crystal	symmetry	case	functional	remark	substitution energy [eV]
K2SnHfSe4	P2/m	Ga replacing Sn (GaSn), site fraction 1/4	r2SCAN	doubtful	0.27